Relaxed structures from a DFT study of interstitial Ru in Al2SbAs (P-4m2)

They can include metastable forms and reference structures, such as a clean host or a free molecule. Learned potentials proposed many of the starting structures, and made any amorphous part.

A periodic cell (Al24As12RuSb12, charge +2), relaxed in DD-RSH-CAM:
49
Lattice="-4.1789 -8.3578 -5.9181 4.1789 -8.3578 5.9181 -8.3578 4.1789 5.9181" pbc="T T T"
As -2.094 -10.492 -2.941
As -6.317 -6.27 -2.919
Al -2.108 -4.158 -1.652
Al -2.1 -12.586 -1.593
Al -6.268 -8.38 -1.583
Al -2.108 -8.405 -1.63
Al -6.261 -4.14 -1.62
Sb -4.171 -12.516 0.03
Sb -8.341 -8.361 0.033
Sb -4.176 -8.358 0.004
Sb -8.389 -4.152 -0.016
Sb -4.179 -4.196 -0.022
Sb -0.033 -4.178 -0.024
Al -0.089 -14.636 1.634
Al -4.137 -10.433 1.625
Al 0.056 -10.428 1.59
Al -8.398 -6.261 1.613
Al -4.164 -6.268 1.583
Al -0.047 -6.271 1.581
Al -8.284 -2.09 1.629
Al -4.146 -2.101 1.567
Al 0.017 -2.11 1.614
As -2.041 -10.448 2.929
As 2.053 -6.267 2.939
As -6.274 -6.2 2.918
As -10.463 -2.105 2.854
As 2.101 -10.41 2.979
As -2.106 -6.275 2.982
As -6.216 -2.084 2.968
As -2.076 -2.088 2.953
As -6.251 -10.422 3.078
Al -6.26 -12.623 4.267
Al -2.078 -8.388 4.298
Al 2.088 -8.306 4.318
Al -6.275 -8.247 4.273
Al -6.25 -4.156 4.343
Al -2.068 -4.174 4.322
Al -6.263 -0.015 4.354
Sb -8.305 -12.522 5.909
Ru -6.257 -10.451 5.935
Sb -8.317 -8.39 5.918
Sb -4.222 -8.375 5.895
Sb 0.001 -8.361 5.918
Sb -8.372 -4.175 5.886
Sb -4.148 -4.172 5.941
Al -4.209 -6.269 7.526
Al -0.007 -6.271 7.494
Al -4.198 -2.091 7.569
As -2.096 -6.326 8.847

A periodic cell (Al24As12RuSb12, charge +1, net moment 1 μB), relaxed in DD-RSH-CAM:
49
Lattice="-4.1789 -8.3578 -5.9181 4.1789 -8.3578 5.9181 -8.3578 4.1789 5.9181" pbc="T T T"
As -2.076 -10.463 -2.911
As -6.283 -6.26 -2.945
As -2.082 -6.264 -2.878
Al -2.059 -12.585 -1.598
Al -6.271 -8.357 -1.598
Al -2.082 -8.387 -1.555
Al -6.28 -4.144 -1.616
Al -2.097 -4.148 -1.548
Sb -4.157 -12.545 -0.016
Sb -4.187 -8.351 0.004
Sb -8.366 -8.336 -0.011
Sb -12.473 -4.154 0.01
Sb -4.212 -4.178 0.012
Sb 0.002 -4.157 0.032
Sb -8.404 -4.145 -0.025
Al -4.148 -10.453 1.561
Al 0.067 -10.455 1.62
Al -4.183 -6.268 1.595
Al -0.016 -6.271 1.603
Al -8.405 -6.248 1.593
Al -8.377 -2.084 1.648
Al -4.181 -2.083 1.59
Al 0.033 -2.074 1.641
Al 0.017 -14.623 1.676
As -6.267 -10.454 2.893
As -2.063 -10.455 2.918
As -6.295 -6.249 2.923
As 2.117 -10.431 3.011
As -2.101 -6.283 2.97
As -6.271 -2.082 2.962
As -2.087 -2.08 2.953
Al -6.273 -12.549 4.234
Al -6.279 -8.356 4.231
Al -2.089 -8.395 4.299
Al 2.113 -8.312 4.334
Al -6.273 -4.179 4.312
Al -2.074 -4.18 4.305
Al -6.286 0.006 4.323
Ru -6.26 -10.445 5.934
Sb -8.3 -8.388 5.927
Sb -4.227 -8.382 5.882
Sb 0.002 -8.36 5.909
Sb -8.34 -4.191 5.936
Sb -4.171 -4.202 5.895
Al -4.215 -6.284 7.506
Al 0 -6.271 7.494
Al -4.2 -2.095 7.469
As -2.105 -6.294 8.837
As -6.261 -2.096 8.854

A periodic cell (Al24As12RuSb12, charge -1, net moment 1 μB), relaxed in DD-RSH-CAM:
49
Lattice="-4.1789 -8.3578 -5.9181 4.1789 -8.3578 5.9181 -8.3578 4.1789 5.9181" pbc="T T T"
Ru -4.001 -8.079 -2.966
As -6.255 -6.314 -3.023
Al -6.148 -8.608 -1.859
Al -6.291 -4.265 -1.662
Al -2.104 -12.48 -1.621
Al -1.965 -8.324 -1.567
Al -2.029 -4.133 -1.523
Sb -8.206 -8.363 -0.102
Sb -4.165 -8.403 -0.067
Sb -4.217 -4.245 -0.066
Sb 0.014 -16.631 0.039
Sb -8.34 -4.18 0
Sb 0.029 -3.98 0.13
Al 0.038 -14.448 1.54
Al -4.191 -10.486 1.528
Al -8.353 -6.302 1.548
Al -4.191 -6.323 1.531
Al 0.017 -10.39 1.631
Al 0.021 -6.158 1.611
Al -4.35 -2.199 1.556
Al -8.384 -2.088 1.6
Al -0.211 -1.905 1.842
As -2.11 -10.511 2.929
As -2.103 -6.386 2.916
As -6.257 -6.264 2.927
As -10.419 -6.221 2.948
As -2.367 -2.408 2.95
As -6.255 -10.452 2.952
As 2.091 -10.419 3.02
As -6.343 -2.072 3.001
As -10.396 -1.994 2.997
Al -6.268 -12.534 4.348
Al -2.1 -8.439 4.296
Al -6.239 -8.343 4.289
Al -6.251 -4.187 4.316
Al 2.103 -8.317 4.37
Al -2.183 -4.385 4.35
Al -6.257 0.024 4.399
Sb -4.171 -8.356 5.922
Sb -0.024 -8.423 5.927
Sb -8.344 -8.227 5.867
Sb -0.033 -4.238 5.88
Sb -4.213 -4.21 5.989
Sb -8.287 -4.102 5.982
Al -0.004 -6.319 7.5
Al -4.164 -2.044 7.487
Al -4.197 -6.289 7.567
As -2.086 -6.271 8.899
As -6.244 -2.057 8.893

A periodic cell (Al24As12RuSb12, charge +4), relaxed in DD-RSH-CAM:
49
Lattice="-4.1789 -8.3578 -5.9181 4.1789 -8.3578 5.9181 -8.3578 4.1789 5.9181" pbc="T T T"
As -2.145 -10.39 -3.017
Ru -4.198 -8.36 -3.015
As -6.187 -6.327 -2.951
As -2.15 -6.313 -3.023
Al -2.165 -4.176 -1.66
Al -2.172 -12.518 -1.642
Al -2.043 -8.362 -1.553
Al -6.155 -4.171 -1.596
Al -6.344 -8.366 -1.492
Sb -8.282 -4.189 -0.065
Sb -4.145 -12.588 0.04
Sb -4.177 -8.379 -0.025
Sb -4.125 -4.136 0.039
Al -0.021 -14.459 1.533
Al -0.01 -2.22 1.524
Al -4.163 -10.503 1.585
Al -8.348 -6.212 1.579
Al -4.165 -6.245 1.554
Al -8.344 -2.132 1.562
Al -4.145 -2.034 1.601
Al 0.013 -10.421 1.678
Al -0.006 -6.289 1.689
As -6.251 -10.458 2.938
As -6.252 -6.28 2.901
As -6.252 -2.091 2.912
As -2.088 -10.451 2.955
As -2.11 -6.279 2.964
As -2.005 -2.041 2.958
Al -6.175 -4.189 4.244
Al -6.198 -12.536 4.32
Al -6.194 -8.357 4.262
Al -2.097 -8.371 4.321
Al 2.049 -8.345 4.328
Al -2.008 -4.2 4.335
Al -6.226 -0.008 4.259
Sb -8.352 -8.226 5.749
Sb -8.261 -4.166 5.842
Sb -8.368 -0.113 5.768
Sb -8.346 -12.494 5.908
Sb -4.178 -8.362 5.926
Sb -0.012 -8.357 5.905
Sb -4.131 -4.166 5.87
Sb -4.251 -0.001 5.976
Al -4.132 -6.255 7.5
Al 0.031 -6.328 7.532
Al -4.16 -2.121 7.525
As -2.06 -6.257 8.87
As -6.217 -6.24 8.856
As -6.24 -2.089 8.873

A periodic cell (Al24As12RuSb12, charge -2), relaxed in DD-RSH-CAM with forces of up to 0.11 eV/Å left:
49
Lattice="-4.1789 -8.3578 -5.9181 4.1789 -8.3578 5.9181 -8.3578 4.1789 5.9181" pbc="T T T"
Sb -4.137 -8.347 -5.792
Al -4.376 -6.31 -4.059
Ru -3.642 -8.348 -3.035
As -6.626 -6.099 -3.04
As -2.013 -6.237 -2.841
Al -5.94 -8.373 -2.168
Al -2.011 -12.516 -1.568
Al -6.45 -4.12 -1.644
Al -1.784 -8.387 -1.516
Al -2.03 -4.188 -1.488
Sb -8.048 -8.361 -0.193
Sb -4.096 -8.371 -0.191
Sb -4.294 -4.216 -0.123
Sb 0.02 -12.642 0.124
Sb -8.415 -4.162 0.088
Sb 0.075 -4.079 0.134
Al -4.23 -10.414 1.46
Al -8.29 -6.369 1.535
Al -4.183 -6.316 1.457
Al -4.406 -2.158 1.498
Al 0.081 -6.228 1.646
Al 0.014 -10.511 1.664
Al -8.411 -2.058 1.658
Al -0.149 -2.051 1.849
As -2.408 -2.272 2.85
As -6.26 -10.435 2.941
As -2.166 -10.421 2.89
As -6.207 -6.298 2.931
As -2.109 -6.302 2.866
As -10.274 -6.304 2.981
As -6.339 -2.063 3.009
As 2.059 -10.438 3.087
Al -2.216 -4.244 4.248
Al -6.289 -8.366 4.345
Al -2.151 -8.349 4.257
Al -6.195 -4.198 4.297
Al -6.304 -12.507 4.365
Al -6.18 0.025 4.42
Al 2.118 -8.335 4.456
Sb -0.073 -4.138 5.767
Sb -4.19 -8.348 5.935
Sb -0.094 -8.346 5.904
Sb -4.178 -4.189 5.988
Sb -8.16 -4.203 6.055
Al -0.255 -6.179 7.411
Al -4.156 -1.992 7.455
Al -4.278 -6.276 7.575
As -2.204 -6.257 8.926
As -6.194 -2.095 8.936

A periodic cell (Al24As12RuSb12, charge +3, net moment 1 μB), relaxed in DD-RSH-CAM:
49
Lattice="-4.1789 -8.3578 -5.9181 4.1789 -8.3578 5.9181 -8.3578 4.1789 5.9181" pbc="T T T"
As -2.144 -10.387 -3.011
Ru -4.182 -8.359 -2.999
As -6.188 -6.327 -2.958
As -2.147 -6.317 -3.024
Al -2.153 -4.184 -1.651
Al -2.162 -12.518 -1.635
Al -6.164 -4.169 -1.599
Al -6.344 -8.361 -1.493
Al -2.026 -8.358 -1.541
Sb -8.285 -4.188 -0.061
Sb -4.149 -12.583 0.035
Sb -4.175 -8.374 -0.019
Sb -4.129 -4.142 0.034
Al -0.013 -14.482 1.515
Al -0.005 -2.202 1.508
Al -8.333 -2.133 1.549
Al -4.171 -10.5 1.582
Al 0.017 -10.424 1.649
Al -8.344 -6.211 1.568
Al -4.172 -6.242 1.56
Al -4.146 -2.035 1.593
Al -0.002 -6.282 1.664
As -6.258 -10.451 2.942
As -2.084 -10.449 2.944
As -6.258 -6.275 2.917
As -6.249 -2.094 2.922
As -2.104 -6.276 2.958
As -2.005 -2.037 2.958
Al -6.19 -12.538 4.303
Al -6.203 -8.355 4.267
Al -2.109 -8.371 4.324
Al 2.054 -8.356 4.327
Al -6.183 -4.183 4.252
Al -2.022 -4.196 4.339
Al -6.231 -0.006 4.258
Sb -8.354 -8.243 5.779
Sb -8.364 -0.1 5.793
Sb -8.332 -12.501 5.906
Sb -4.186 -8.365 5.937
Sb -0.014 -8.361 5.9
Sb -8.258 -4.167 5.875
Sb -4.138 -4.167 5.883
Sb -4.25 0.004 5.976
Al -4.135 -6.256 7.482
Al 0.026 -6.328 7.518
Al -4.165 -2.117 7.51
As -6.222 -6.255 8.856
As -2.063 -6.261 8.869
As -6.245 -2.09 8.877

A periodic cell (Al24As12RuSb12), relaxed in DD-RSH-CAM with forces of up to 0.20 eV/Å left:
49
Lattice="-4.1789 -8.3578 -5.9181 4.1789 -8.3578 5.9181 -8.3578 4.1789 5.9181" pbc="T T T"
Al -3.956 -6.255 -4.187
As -6.204 -6.244 -2.992
As -2.049 -10.437 -2.875
As -2.052 -6.236 -2.617
Al -2.002 -12.591 -1.593
Al -6.277 -8.325 -1.627
Al -6.308 -4.157 -1.613
Al -2.052 -8.397 -1.447
Al -2.084 -4.102 -1.402
Sb -4.214 -8.344 0.009
Sb -12.436 -4.127 0.028
Sb -8.443 -4.118 -0.041
Sb -4.258 -4.155 0.056
Sb 0.054 -4.127 0.108
Al -4.131 -10.478 1.499
Al 0.098 -10.499 1.649
Al -4.209 -6.269 1.612
Al 0.005 -6.275 1.63
Al -8.42 -6.226 1.558
Al -4.238 -2.06 1.623
Al -8.568 -2.073 1.678
Al 0.057 -2.024 1.677
As -6.29 -10.487 2.694
As -2.067 -10.469 2.911
As -6.33 -6.301 2.919
As -6.372 -2.073 2.929
As -2.103 -2.067 2.949
As -2.104 -6.298 2.967
As 2.145 -10.447 3.051
Al -6.291 -12.452 4.181
Al -6.291 -8.489 4.162
Al -2.113 -8.412 4.312
Al -6.302 -4.197 4.258
Al -2.074 -4.183 4.287
Al -6.321 0.025 4.28
Al 2.15 -8.311 4.361
Sb -4.199 -4.241 5.835
Ru -6.264 -10.449 5.872
Sb -8.255 -8.41 5.936
Sb -4.27 -8.404 5.859
Sb 0.002 -8.358 5.904
Sb 0.043 -4.219 5.859
Sb -4.216 0.052 5.852
Sb -8.287 -4.217 5.996
Al -4.23 -2.103 7.352
Al -4.218 -6.309 7.481
Al 0.025 -6.272 7.504
As -2.11 -6.257 8.821
As -6.221 -2.103 8.851

A periodic cell (Al24As12RuSb12, net moment 2 μB), relaxed in DD-RSH-CAM:
49
Lattice="-4.1789 -8.3578 -5.9181 4.1789 -8.3578 5.9181 -8.3578 4.1789 5.9181" pbc="T T T"
As -6.261 -6.272 -2.967
As -2.095 -10.456 -2.947
As -2.084 -6.272 -2.949
Al -2.095 -12.551 -1.598
Al -6.267 -8.359 -1.597
Al -2.09 -8.369 -1.595
Al -6.253 -4.173 -1.619
Al -2.088 -4.174 -1.599
Sb -4.179 -12.531 0.004
Sb -0.014 -12.523 0.007
Sb -8.356 -8.354 -0.003
Sb -4.178 -8.36 0
Sb -0.003 -8.359 0.002
Sb -8.33 -4.197 -0.006
Sb -4.178 -4.181 -0.003
Sb 0 -4.176 0
Sb -0.008 -0.023 0.004
Al 0.004 -14.63 1.59
Al -4.167 -10.444 1.593
Al 0.017 -10.44 1.6
Al -8.37 -6.274 1.603
Al -4.18 -6.27 1.585
Al -0.004 -6.265 1.584
Al -8.351 -2.089 1.576
Al -4.181 -2.091 1.583
Al -0.001 -2.099 1.61
As -6.266 -10.447 2.948
As -2.08 -10.441 2.951
As 2.094 -10.442 2.969
As -6.268 -6.276 2.961
As -2.088 -6.264 2.954
As 2.084 -6.271 2.955
As -6.27 -2.091 2.955
As -2.096 -2.095 2.964
Al -6.263 -12.54 4.324
Al -6.265 -8.358 4.326
Al -2.08 -8.357 4.308
Al 2.087 -8.348 4.321
Al -6.275 -4.183 4.318
Al -2.091 -4.182 4.328
Al -6.269 0.001 4.319
Ru -6.261 -10.443 5.918
Sb 0 -8.357 5.916
Sb -4.156 -8.331 5.918
Sb -4.185 -4.172 5.918
Al -4.183 -6.254 7.521
Al 0.002 -6.267 7.505
Al -4.188 -2.083 7.51
As -2.086 -6.264 8.879
